Calculated properties

initially bare Al(110), after adsorbing 4.4 I per nm² (0.90 nm² cell) was studied in r2SCAN+rVV10, where its mean net atomic charge (Bader) before modification, surface Al that gains 1 added I neighbors equals -0.07 e, its final-state mean Bader charge of surface aluminum bonded to 1 added I equals 0.27 e, its pre-modification average Al–Al back-bond distance (bonds that remain unbroken) at surface Al sites that bind 1 added I equals 2.789 Å and its average backbond length to Al after the modification for surface Al bound to 1 of the added I (intact backbonds only) equals 2.794 Å.
the clean (110) surface of rutile-phase TiO2 following HBr adsorption to a coverage of 5.2 molecules/nm² (surface unit cell of 1.15 nm²) was studied in r2SCAN+rVV10 (remark: sensitive to the slab's thickness), where its mean net atomic charge (Bader) before modification, surface Ti that gains 1 added Br neighbors equals 2.33 e, its final-state mean Bader charge of surface titanium bonded to 1 added Br equals 2.29 e, its mean Ti–O back-bond length before modification, for back bonds that stay intact, surface Ti bonded to 1 of the added Br equals 1.911 Å and its mean d(Ti–O) of intact back bonds, post-modification, surface Ti with 1 added Br equals 1.946 Å.
Within r2SCAN+rVV10, NH2/NH-bearing a-Si3N4 + 6.9 HCl(ads)/nm² in a rearranged geometry (surface unit cell of 1.16 nm²) (remark: a rebuilt layer, which a real surface needn't reach; one patch of a glass that a learned potential made) is found to have a mean q_Bader(N) before modification, lifted surface N bonded to 1 added H atoms of -2.40 e, a mean Bader charge on the modified surface, lifted N bonded to 1 added H of -2.03 e, a d_avg of uncleaved nitrogen–silicon back bonds before the surface is modified (surface N subsequently raised and coordinated by 1 added H) of 1.721 Å and an average post-modification N–Si bond distance over the unbroken backbonds of lifted surface N coordinated to 1 added H of 1.694 Å.
initially clean MgO(100) with 11.4 adsorbed HBr molecules per nm² (surface unit cell of 1.41 nm²) was studied in r2SCAN+rVV10 (remark: a rebuilt layer, which a real surface needn't reach), where its mean net atomic charge (Bader) before modification, surface O that gains 1 added H neighbors equals -1.74 e, its final-state mean Bader charge of surface oxygen bonded to 1 added H equals -1.53 e, its mean O–Mg back-bond length before modification, for back bonds that stay intact, surface O bonded to 1 of the added H equals 2.104 Å and its mean d(O–Mg) of intact back bonds, post-modification, surface O with 1 added H equals 2.111 Å.
Within r2SCAN+rVV10, initially clean Pt(111) after adsorption of 22.5 O atoms per nm² (surface unit cell of 0.80 nm²) (remark: a rebuilt layer, which a real surface needn't reach; r2SCAN+rVV10's magnetism here may be an artefact) is found to have a mean net atomic charge (Bader) before modification, surface Pt that gains 1 added O neighbors of 0.00 e, a final-state mean Bader charge of surface platinum bonded to 1 added O of 0.24 e, a pre-modification average Pt–Pt back-bond distance (bonds that remain unbroken) at surface Pt sites that bind 1 added O of 2.775 Å and an average backbond length to Pt after the modification for surface Pt bound to 1 of the added O (intact backbonds only) of 2.767 Å.
Within r2SCAN+rVV10, surface-fluorinated rutile SnO2(110) with F in terminal (4.7 nm⁻²) and bridging (4.7 nm⁻²) sites, plus 2 F in place of each of 0.8 O atoms per nm² (surface unit cell of 1.29 nm²) (remark: a rebuilt layer, which a real surface needn't reach; sensitive to the slab's thickness) is found to have a mean net atomic charge (Bader) before modification, surface Sn that gains 1 added F neighbors of 2.65 e, a final-state mean Bader charge of surface tin bonded to 1 added F of 2.68 e, a mean Sn–O back-bond length before modification, for back bonds that stay intact, surface Sn bonded to 1 of the added F of 2.089 Å and a mean d(Sn–O) of intact back bonds, post-modification, surface Sn with 1 added F of 2.073 Å.
Within r2SCAN+rVV10, hydroxylated low-cristobalite SiO2(101) with 4.9 non-geminal silanols per nm², after 4.9 HF per nm² have adsorbed (surface unit cell of 1.63 nm²) is found to have a mean net atomic charge (Bader) before modification, surface O that gains 1 added H neighbors of -1.45 e and a final-state mean Bader charge of surface oxygen bonded to 1 added H of -1.22 e.
Within r2SCAN+rVV10, HF-adsorbed a-HfO2 (0.8 HF/nm², initially bare surface) (surface unit cell of 1.20 nm²) (remark: one patch of a glass that a learned potential made) is found to have a mean net atomic charge (Bader) before modification, surface O that gains 1 added H neighbors of -1.26 e, a final-state mean Bader charge of surface oxygen bonded to 1 added H of -1.30 e, a mean O–Hf back-bond length before modification, for back bonds that stay intact, surface O bonded to 1 of the added H of 1.986 Å and a mean d(O–Hf) of intact back bonds, post-modification, surface O with 1 added H of 2.177 Å.
HF-adsorbed a-InGaZnO4 (7.7 HF/nm², initially bare surface) (surface unit cell of 1.16 nm²) was studied in r2SCAN+rVV10 (remark: a rebuilt layer, which a real surface needn't reach; one patch of a glass that a learned potential made), where its mean q_Bader(O) before modification, lifted surface O bonded to 2 added H atoms equals -1.27 e, its mean Bader charge on the modified surface, lifted O bonded to 2 added H equals -1.24 e, its d_avg of uncleaved oxygen–zinc back bonds before the surface is modified (surface O subsequently raised and coordinated by 2 added H) equals 1.866 Å and its average post-modification O–Zn bond distance over the unbroken backbonds of lifted surface O coordinated to 2 added H equals 2.085 Å.
initially bare TiN(100), after replacing 5.6 N per nm² by 2 O each (0.71 nm² cell) was studied in r2SCAN+rVV10 (remark: a rebuilt layer, which a real surface needn't reach), where its mean net atomic charge (Bader) before modification, surface Ti that gains 1 added O neighbors equals 1.79 e, its final-state mean Bader charge of surface titanium bonded to 1 added O equals 1.89 e, its mean Ti–N back-bond length before modification, for back bonds that stay intact, surface Ti bonded to 1 of the added O equals 2.107 Å and its mean d(Ti–N) of intact back bonds, post-modification, surface Ti with 1 added O equals 2.120 Å.
Si0.5Ge0.5(100), with OH on each dimer's Si and H on its Ge, on alternate sides of the row, after replacing 3.3 OH per nm² by Cl (1.23 nm² cell) was studied in r2SCAN+rVV10 (remark: one random arrangement of the alloy), where its mean net atomic charge (Bader) before modification, surface Si that gains 1 added Cl neighbors equals 1.08 e, its final-state mean Bader charge of surface silicon bonded to 1 added Cl equals 0.85 e, its ⟨d⟩ before modification (intact back bonds to Ge and Si, surface Si receiving 1 added Cl) equals 2.403 Å and its mean bond distance ⟨r⟩ after surface treatment for the surviving backbonds to Ge and Si of a surface Si atom with 1 newly attached Cl equals 2.400 Å.
Within r2SCAN+rVV10, the hydroxylated (111) surface of bixbyite In2O3 with 3.4 bridging OH groups per nm², following adsorption of 3.4 HCl per nm² (surface unit cell of 1.78 nm²) (remark: a rebuilt layer, which a real surface needn't reach) is found to have a mean net atomic charge (Bader) before modification, surface O that gains 1 added H neighbors of -1.26 e, a final-state mean Bader charge of surface oxygen bonded to 1 added H of -1.25 e, a mean O–In back-bond length before modification, for back bonds that stay intact, surface O bonded to 1 of the added H of 2.178 Å and a mean d(O–In) of intact back bonds, post-modification, surface O with 1 added H of 2.258 Å.
Within r2SCAN+rVV10, AlN(0001), with NH2 on three in four of the top Al atoms and NH3 on the rest, after replacing 9.0 NH2 per nm² by F (1.00 nm² cell) (remark: the polar slab has an unscreened field) is found to have a mean net atomic charge (Bader) before modification, surface Al that gains 1 added F neighbors of 2.50 e, a final-state mean Bader charge of surface aluminum bonded to 1 added F of 2.53 e, a mean Al–N back-bond length before modification, for back bonds that stay intact, surface Al bonded to 1 of the added F of 1.898 Å and a mean d(Al–N) of intact back bonds, post-modification, surface Al with 1 added F of 1.893 Å.
Si(100)-(2×1) with mixed OH/H termination (one OH and one H on every dimer, all OH on a common side of the row) in which 2.5 OH/nm² have been swapped for F (surface unit cell of 1.18 nm²) was studied in r2SCAN+rVV10, where its mean net atomic charge (Bader) before modification, surface Si that gains 1 added F neighbors equals 0.81 e, its final-state mean Bader charge of surface silicon bonded to 1 added F equals 0.81 e, its pre-modification average Si–Si back-bond distance (bonds that remain unbroken) at surface Si sites that bind 1 added F equals 2.379 Å and its average backbond length to Si after the modification for surface Si bound to 1 of the added F (intact backbonds only) equals 2.376 Å.
Within r2SCAN+rVV10, initially bare Ni(111), after adsorbing 4.8 H per nm² (0.62 nm² cell) is found to have a mean net atomic charge (Bader) before modification, surface Ni that gains 1 added H neighbors of -0.04 e, a final-state mean Bader charge of surface nickel bonded to 1 added H of 0.05 e, a pre-modification average Ni–Ni back-bond distance (bonds that remain unbroken) at surface Ni sites that bind 1 added H of 2.446 Å and an average backbond length to Ni after the modification for surface Ni bound to 1 of the added H (intact backbonds only) of 2.449 Å.
initially clean Ru(0001) after adsorption of 23.8 H atoms per nm² (surface unit cell of 0.76 nm²) was studied in r2SCAN+rVV10, where its mean net atomic charge (Bader) before modification, surface Ru that gains 3 added H neighbors equals -0.06 e, its final-state mean Bader charge of surface ruthenium bonded to 3 added H equals 0.21 e, its pre-modification average Ru–Ru back-bond distance (bonds that remain unbroken) at surface Ru sites that bind 3 added H equals 2.656 Å and its average backbond length to Ru after the modification for surface Ru bound to 3 of the added H (intact backbonds only) equals 2.660 Å.
NiSi(010) (Pnma, b < a and b < c) with 0.9 Br atoms per nm² adsorbed on the clean surface (surface unit cell of 1.13 nm²) was studied in r2SCAN+rVV10 (remark: the starting surface has a lower form), where its mean net atomic charge (Bader) before modification, surface Si that gains 1 added Br neighbors equals 0.28 e, its final-state mean Bader charge of surface silicon bonded to 1 added Br equals 0.77 e, its ⟨d⟩ before modification (intact back bonds to Ni and Si, surface Si receiving 1 added Br) equals 2.349 Å and its mean bond distance ⟨r⟩ after surface treatment for the surviving backbonds to Ni and Si of a surface Si atom with 1 newly attached Br equals 2.394 Å.
Within r2SCAN+rVV10, initially bare InP(110), after adsorbing 6.1 HCl per nm² (1.47 nm² cell) (remark: a rebuilt layer, which a real surface needn't reach) is found to have a mean q_Bader(P) before modification, lifted surface P bonded to 2 added H atoms of -0.82 e, a mean Bader charge on the modified surface, lifted P bonded to 2 added H of 0.78 e, a d_avg of uncleaved phosphorus–indium back bonds before the surface is modified (surface P subsequently raised and coordinated by 2 added H) of 2.509 Å and an average post-modification P–In bond distance over the unbroken backbonds of lifted surface P coordinated to 2 added H of 2.600 Å.
α-Al2O3(0001) (initially bare) at a coverage of 5.1 HF/nm² (surface unit cell of 1.37 nm²) was studied in r2SCAN+rVV10 (remark: a rebuilt layer, which a real surface needn't reach), where its mean q_Bader(O) before modification, lifted surface O bonded to 1 added H atoms equals -1.71 e, its mean Bader charge on the modified surface, lifted O bonded to 1 added H equals -1.48 e, its d_avg of uncleaved oxygen–aluminum back bonds before the surface is modified (surface O subsequently raised and coordinated by 1 added H) equals 1.687 Å and its average post-modification O–Al bond distance over the unbroken backbonds of lifted surface O coordinated to 1 added H equals 1.789 Å.
Within r2SCAN+rVV10, S/NiAl(110) with 1.1 S atoms nm⁻² adsorbed on the originally clean surface (surface unit cell of 0.92 nm²) is found to have a mean net atomic charge (Bader) before modification, surface Al that gains 1 added S neighbors of 1.51 e, a final-state mean Bader charge of surface aluminum bonded to 1 added S of 1.75 e, a mean Al–Ni back-bond length before modification, for back bonds that stay intact, surface Al bonded to 1 of the added S of 2.508 Å and a mean d(Al–Ni) of intact back bonds, post-modification, surface Al with 1 added S of 2.535 Å.
initially clean Ir(111) after adsorption of 7.9 H atoms per nm² (surface unit cell of 0.76 nm²) was studied in r2SCAN+rVV10, where its mean net atomic charge (Bader) before modification, surface Ir that gains 1 added H neighbors equals -0.07 e, its final-state mean Bader charge of surface iridium bonded to 1 added H equals 0.02 e, its pre-modification average Ir–Ir back-bond distance (bonds that remain unbroken) at surface Ir sites that bind 1 added H equals 2.699 Å and its average backbond length to Ir after the modification for surface Ir bound to 1 of the added H (intact backbonds only) equals 2.710 Å.
a rearranged fluorinated (10-10)-oriented wurtzite ZnO surface with F, after adsorption of 3.0 × 10¹⁴ HF molecules/cm² (surface unit cell of 1.34 nm²) was studied in r2SCAN+rVV10 (remark: a rebuilt layer, which a real surface needn't reach), where its mean net atomic charge (Bader) before modification, surface O that gains 1 added H neighbors equals -1.26 e, its final-state mean Bader charge of surface oxygen bonded to 1 added H equals -1.25 e, its mean O–Zn back-bond length before modification, for back bonds that stay intact, surface O bonded to 1 of the added H equals 1.913 Å and its mean d(O–Zn) of intact back bonds, post-modification, surface O with 1 added H equals 2.018 Å.
Within r2SCAN+rVV10, initially bare Cu(100), after adsorbing 1.0 Cl per nm² (1.01 nm² cell) is found to have a mean net atomic charge (Bader) before modification, surface Cu that gains 1 added Cl neighbors of -0.02 e, a final-state mean Bader charge of surface copper bonded to 1 added Cl of 0.13 e, a pre-modification average Cu–Cu back-bond distance (bonds that remain unbroken) at surface Cu sites that bind 1 added Cl of 2.499 Å and an average backbond length to Cu after the modification for surface Cu bound to 1 of the added Cl (intact backbonds only) of 2.526 Å.
Within r2SCAN+rVV10, monolayer MoS2 with 11.5 × 10¹⁴ cm⁻² of adsorbed oxygen (surface unit cell of 1.40 nm²) (remark: a rebuilt layer, which a real surface needn't reach) is found to have a mean net atomic charge (Bader) before modification, surface S that gains 4 added O neighbors of -0.66 e and a final-state mean Bader charge of surface sulfur bonded to 4 added O of 3.96 e.
Within r2SCAN+rVV10, 4H-SiC(0001), with one H on each top Si atom, after adsorbing 4.1 HCl per nm² (0.98 nm² cell) (remark: a rebuilt layer, which a real surface needn't reach; on the hexagonally stacked one of this polytype's two terraces) is found to have a mean q_Bader(Si) before modification, lifted surface Si bonded to 2 added Cl atoms of 2.87 e, a mean Bader charge on the modified surface, lifted Si bonded to 2 added Cl of 2.93 e, a d_avg of uncleaved silicon–carbon back bonds before the surface is modified (surface Si subsequently raised and coordinated by 2 added Cl) of 1.879 Å and an average post-modification Si–C bond distance over the unbroken backbonds of lifted surface Si coordinated to 2 added Cl of 1.851 Å.
an initially adsorbate-free β-Ga2O3(010) surface in a rearranged configuration, with O atoms replaced at an areal density of 0.7 nm⁻², each by 2 Cl (surface unit cell of 1.37 nm²) was studied in r2SCAN+rVV10 (remark: a rebuilt layer, which a real surface needn't reach), where its mean net atomic charge (Bader) before modification, surface Ga that gains 1 added Cl neighbors equals 1.92 e, its final-state mean Bader charge of surface gallium bonded to 1 added Cl equals 1.90 e, its mean Ga–O back-bond length before modification, for back bonds that stay intact, surface Ga bonded to 1 of the added Cl equals 1.964 Å and its mean d(Ga–O) of intact back bonds, post-modification, surface Ga with 1 added Cl equals 1.893 Å.